First-principles data

| Formula | Method | Remark | 0 K thermochemical threshold energy [eV] |
|---|---|---|---|
| dissociative attachment of a free electron to FeI2(CO)4 (gas phase, products FeI(CO)4⁻ and I) | r2SCAN-D4//ωB97X-D3(BJ) | not checked against measurements; the double hybrid and the other functionals disagree | -1.44 |